First-principles data

r2SCAN gives an O atom (bonded to 3 Ga; 2.95 Å from the defect) at an O vacancy holding one H (charge -1; as H on metal; the missing O was bonded to 1 Ga and 2 Zn; nearest metals Ga at 1.8 Å, Zn at 2.3 Å, Zn at 2.7 Å, In at 3.1 Å and Ga at 3.8 Å) in amorphous InGaZnO4 of low density (4.75 g/cm³) (remark: not checked against measurements; a learned potential made the glass; metals trap two of the electrons, and in HSE06 such forms are almost never as stable as charge +1; without the cell's charged background, about 0.2 eV higher per unit of positive charge; with the core hole its sign may differ) an initial-state O 1s binding energy relative to the average for oxygen in the defect-free film of 0.42 eV and an initial-state chemical shift of the O 1s XPS binding energy from the same atom's defect-free value of 0.08 eV.